Simulation summary

Calculations on the reaction Al(CH3CH(CH2)CH3)(hfac)* → Al(hfac)* + CH3CH(CH2)CH3* on Al/Cu-terminated θ-CuAl2(101) (hfac: hexafluoroacetylacetonate) with r2SCAN+rVV10//rev-vdW-DF2 (remark: this method puts whole depositions too far uphill) yield a ΔE of reaction with adsorbates at infinite separation of 0.40 eV.
With HSE06-D3(BJ)//r2SCAN+rVV10, we obtain for the reaction O-H* + O-AlMe(OiPr)* → (O)2Al(OiPr)* + CH4 (later ligand exchange; following O-H* + AlMe2(OiPr) → O-AlMe(OiPr)* + CH4; the grafted Al is bonded to two O and one OH of the surface) on hydroxylated monoclinic HfO2(001), with 7.6 bridging OH per nm² (1.06 nm² supercell) (remark: not checked against measurements) a ΔE_rxn (to separated products) of 0.15 eV, a reaction energy to the bound products, pre-desorption of -0.15 eV and a volatile by-product desorption energy of 0.30 eV.
With rev-vdW-DF2 on r2SCAN+rVV10 geometries, we obtain for the reaction Si-C + CH3OH → Si-OCH3 + H-C of one molecule with one Si-C bond in amorphous SiBCN (hydrogen content 8 at.%, cell composition Si28B24N54C8H10) (at one 1.77 Å bond picked for a low product, with the attacked Si bonded to 2 N and 1 C, and the leaving C to 1 B and 2 Si at angles of 110° and 117° to the bond) (remark: the same calculation in r2SCAN+rVV10 missed its lab check on reaction energies; the glass is a bond-switching model; other bonds change too; this glass's gap and easiest reactions may be those of defects; the molecule splits at another bond first; the attacked bond doesn't fully break) an energy of the product minus that of the free molecule plus the empty glass of -2.90 eV.
Calculations on the reaction Co(cyclo[CCHCHCHCH])(CO)2* → Co(CO)2* + cyclo[CCHCHCHCH]* on Co/Si-terminated CoSi2(110) with r2SCAN+rVV10//rev-vdW-DF2 (remark: this method puts whole depositions too far uphill) yield a ΔE of reaction with adsorbates at infinite separation of 0.22 eV.
With rev-vdW-DF2//r2SCAN+rVV10, we obtain for the reaction O-H* + (O)2SiH(NMe2)* → (O)3SiH* + HNMe2 (later ligand exchange; following O-H* + SiH(NMe2)3 → O-SiH(NMe2)2* + HNMe2 and then O-H* + O-SiH(NMe2)2* → (O)2SiH(NMe2)* + HNMe2; the grafted Si is bonded to two O of the surface) on hydroxylated α-Al2O3(0001), with 15.3 bridging OH per nm² (1.37 nm² cell) (remark: not checked against measurements) a ΔE_rxn (to separated products) of 0.44 eV.
Calculations on C–C bond cleavage in C2* to give 2 C* on Rh(100) with RPBE//rev-vdW-DF2 (remark: not checked against measurements) yield a ΔE of reaction with adsorbates at infinite separation of -1.75 eV.
Calculations on the reaction AsHC(CH3)3* → AsH2* + CH2C(CH3)2(g) (β-hydride elimination; the group's β H atom goes to the As atom that bore the alkyl) at the two atoms of one dimer (Si-AsHC(CH3)3 and Si-H) on Si(001)-(2×1) with all other surface sites capped by H (2.36 nm² surface cell) with HSE06-D3(BJ)//r2SCAN+rVV10 with a CCSD(T) cluster correction (remark: not checked against measurements) yield an energy of reaction to the separated products of 1.14 eV, an E_rxn, adsorbed final state, no desorption of 0.90 eV and an energy of desorption of the gaseous product of 0.24 eV.
Calculations on the etch step *InCl + HCl(g) → *InCl-Cl + H (on 1 As) (HCl splitting its H-Cl bond; once the site has reacted with 1 HCl) on clean (110) facet of In0.5Ga0.5As (1.46 nm² surface cell) with HSE06-D3(BJ)//r2SCAN+rVV10 (remark: not checked against measurements; other bonds change too; the alloy is an ordered stand-in; the product isn't quite the equation's) yield an E(product) − E(separated reactants) of -1.08 eV.
With PBE0-D3(BJ) on r2SCAN+rVV10 geometries, we obtain for the reaction Si-C + CH3OH → Si-OCH3 + H-C of one molecule with one Si-C bond in H-free amorphous silicon oxycarbide with 9 at.% C (Si42C10O64 model) (r(Si–C) = 1.97 Å, one bond chosen for a low product energy, attacked SiO_3C_1, leaving CSi_4, angles to the bond 100°, 110°, 111°) (remark: the same calculation in r2SCAN+rVV10 missed its lab check on reaction energies; the glass is a bond-switching model) an energy of the product minus that of the free molecule plus the empty glass of -2.67 eV.
With r2SCAN+rVV10//rev-vdW-DF2, we obtain for the reaction CH3C(CH)N* → CH3CN* + CH* on Ni/Si-terminated NiSi(010) (axes b < a < c) (remark: not checked against measurements) a ΔE of reaction with adsorbates at infinite separation of -0.02 eV.
Calculations on the reaction Ta-N + H2S → Ta-SH + H-N of one molecule with one Ta-N bond in amorphous Ta3N5 (lowest found in a search over such bonds) with PBE0-D3(BJ) on r2SCAN+rVV10 geometries (remark: the same calculation in r2SCAN+rVV10 missed its lab check on reaction energies; a learned potential made the glass; the search is unsure in glasses with a metal; the attacked bond doesn't fully break) yield an energy of the product minus that of the free molecule plus the empty glass of -0.75 eV.
Calculations on CH3OH(ads) → CH3O(ads) + H(ads) on Mo(110) at a C6H6 precoverage of 1.7 nm⁻² (surface cell area 1.75 nm²) with rev-vdW-DF2 (remark: not checked against measurements) yield a ΔE of reaction with adsorbates at infinite separation of -1.55 eV.